At the LAK level, YPd2Ge2 (I4/mmm, #139) shows an atomic volume of 19.0 Å^3/atom.
At the DFT-PBEsol level, Ta5Cu (C2/m, #12) shows an atomic volume of 17.0 Å^3/atom.
At the DFT-r2SCAN level, Sc4CoCu3 (P4/mmm, #123) (under biaxial strain of -3.6% in the (001) plane) shows an atomic volume of 16.1 Å^3/atom.
At the DFT-r2SCAN level, LiAgCu4Ga2S8 (Amm2) (+2% biaxial strain in the (010) plane) shows an atomic volume of 19.2 Å^3/atom.
According to HSEsol, CrMnAs2 (Pmn21) (-0.5% biaxial strain in the (100) plane) (remark: doubtful: it relaxed to a cell whose proportions differ from the given one's by over 8%) has an atomic volume of 17.0 Å^3/atom.
At the DFT-r2SCAN level, NbCo2Ag (Fm-3m, #225) shows an atomic volume of 13.4 Å^3/atom.
At the DFT-PBEsol level, PdCdCu3 (C2/c) shows an atomic volume of 13.5 Å^3/atom.
According to SevenNet-l3i5 (machine-learned potential), Ba7In3O2 (Cmmm) has an atomic volume of 34.6 Å^3/atom.